Cu2Sc3CsTe6 (C2/m), v_Te× defect (next to 4 Sc), 36-atom supercell; r2SCAN+D3(BJ)-ATM (remark: doubtful: the moment doesn't fit the electron count, so bands are partly filled on this k-mesh); total spin magnetic moment of the cell: 1.242 Bohr magnetons; largest local spin magnetic moment μ_spin: 0.139 Bohr magnetons
ReMo4S5Se5 (P1), Cl_Se defect (site 4 of 5), substitution level 1/10; HISS (remark: doubtful: the cells may differ in a second way, such as a distortion that only some of them made, so their differences needn't come from the stated change); total spin magnetic moment of the cell: 1 Bohr magnetons; largest local spin magnetic moment μ_spin: 0.859 Bohr magnetons
Cd7Se5Te2 (R3m), In substituting for Cd (site 7 of 7), 1 in 21; r2SCAN+D3(BJ)-ATM (remark: doubtful: the moment doesn't fit the electron count, so bands are partly filled on this k-mesh); total spin magnetic moment of the cell: 0.556 Bohr magnetons; largest local spin magnetic moment μ_spin: 0.121 Bohr magnetons
CrNaSe2 (P-3m1), v_Se× defect, 36-atom supercell; TASK; total spin magnetic moment of the cell: 29.01 Bohr magnetons; largest local spin magnetic moment μ_spin: 3.780 Bohr magnetons
Pt3VS4Se4, Fe_Pt defect (next to 3 S and 3 Se) in a sheet, substitution level 1/9; r2SCAN; total spin magnetic moment of the cell: 4.986 Bohr magnetons; largest local spin magnetic moment μ_spin: 2.101 Bohr magnetons
potassium tribromide (R-3m), v_Br× defect (2-fold site), 32-atom supercell; LDA (remark: doubtful: the moment doesn't fit the electron count, so bands are partly filled on this k-mesh); total spin magnetic moment of the cell: 0.871 Bohr magnetons; largest local spin magnetic moment μ_spin: 0.273 Bohr magnetons
FeTl2LiF6 (Fm-3m), F_i× defect, 30-atom supercell; PBEsol; total spin magnetic moment of the cell: 14 Bohr magnetons; largest local spin magnetic moment μ_spin: 3.978 Bohr magnetons
Al6As5Sb (R3), v_As× defect (site 3 of 3), 48-atom supercell; MS2; total spin magnetic moment of the cell: 0.995 Bohr magnetons; largest local spin magnetic moment μ_spin: 0.047 Bohr magnetons
YRbO2 (R-3m), Ca_Y defect, substitution level 1/7; PBEsol; total spin magnetic moment of the cell: 0.979 Bohr magnetons; largest local spin magnetic moment μ_spin: 0.080 Bohr magnetons
zircon scandium orthovanadate, Fe_V defect, 25% Fe doping; PBEsol; total spin magnetic moment of the cell: 3 Bohr magnetons; largest local spin magnetic moment μ_spin: 1.981 Bohr magnetons
Ba2ZrTiO6 (Fm-3m), In substituting for Ti, 1 in 4; r2SCAN+rVV10 (remark: doubtful); total spin magnetic moment of the cell: 0.997 Bohr magnetons
nickel(II) perrhenate (P-3m1), W_Re defect, substitution level 1/6; OFR2; total spin magnetic moment of the cell: 7 Bohr magnetons; largest local spin magnetic moment μ_spin: 1.726 Bohr magnetons